Simulation summary

formula & symmetry & system & functional & remark & result & experiment \\
\hline
AgSbSn & I4mm & - & r2SCAN meta-GGA & doubtful & Fermi velocity averaged over the Fermi surface 8.242 10⁵ m/s & - \\
WH & P6$_3$/mmc, hexagonal & - & DFT (PBEsol) & - & atomic volume 8.7 Å³ per atom & - \\
BeZn$_4$Se$_5$ & R3m, rhombohedral & - & r2SCAN meta-GGA & - & m$_e$* 0.15 m_0 & - \\
Sc3GaO & P63/mmc & - & r2SCAN meta-GGA & - & phonon-limited in-plane resistivity ρ$_{ab}$ at 300 K 241.1 μΩ-cm; c-axis ρ$_e$-ph at 300 K 60.43 μΩ-cm; total EPC strength λ 0.472; average distance an electron travels between collisions at 300 K 1.763 nm & - \\
Ag$_2$CdGeTe$_4$ & I$\bar{4}$2m, tetragonal & using the Ag$_2$CdSiTe$_4$ cell parameters & r²SCAN0 & - & calculated minimum direct band gap 1.367 eV & - \\
Rb$_3$Cr$_3$SeS$_5$ & Cm, monoclinic & - & MACE-MPA-0 (machine-learned potential) & - & E$_f$ -0.86 eV atom⁻¹ & - \\
chalcopyrite-type ZnSnP$_2$ & - & - & HSE06 hybrid DFT & - & calculated bandgap energy 1.71 eV & band gap 1.45 eV (chalcopyrite, 300 K, direct, undoped) \\
Re$_3$Si$_4$ & I4/mmm, tetragonal & under 16 GPa & r2SCAN meta-GGA & without LO-TO splitting & top zone-centre optical mode 473 cm-1 & - \\
RuNiCu & P4mm, tetragonal & - & r2SCAN meta-GGA & without LO-TO splitting & top zone-centre optical mode 272 cm-1 & - \\
gamma′-Ni$_3$Al & - & biaxially strained by +1.2% in the (110) plane & r2SCAN meta-GGA & - & net magnetic moment μ 0.22 μB per atom & unstrained Ni3Al (Pm-3m): saturation moment per atom 0.0563 μB (magnetization measurement) \\
LiF & P6$_3$/mmc, hexagonal & - & HSE06 hybrid DFT & - & calculated minimum direct band gap 9.918 eV & LiF (Fm-3m): band gap 14.2 eV (single crystal, direct) \\
SrHg$_2$Sn$_2$ & I4/mmm, tetragonal & - & OFR2 & - & atomic volume 27.8 Å³ per atom & - \\
ordered Cd$_{0.8}$Mg$_{0.2}$Se$_{0.8}$Te$_{0.2}$ & Imm2, orthorhombic & - & HSE06 hybrid DFT & - & calculated minimum direct band gap 1.557 eV & - \\
InSeI & C2/m & - & r²SCAN+D3(BJ) & - & calculated minimum direct band gap 1.581 eV & - \\
Au$_2$AgAl & P4/mmm, tetragonal & - & PET-MAD-S 1.6 (machine-learned potential) & - & atomic volume 16.7 Å³ per atom & - \\
PdS2Cl6 & P-1 & at 3 GPa & r²SCAN+D3(BJ) & doubtful: it relaxed to a cell whose proportions differ from the given one's by over 8% & min. optical phonon freq. at Γ (imag. as negative) 64.38 cm-1 & - \\